Calculated properties

Task: estimate the HSE06 result for magnesium-site copper in chalcopyrite SnMgSb2 (sublattice concentration 1/10).
Answer: substitutional energy 1.41 eV

Q: What does r²SCAN+SOC give for gallium-site zinc (site 1 of 3) in Ga4Au3Sr2Sb (C222, orthorhombic) (sublattice concentration 1/12)?
A: The average DOS within approximately ±0.4 eV of the Fermi level is 0.375 states/eV per atom.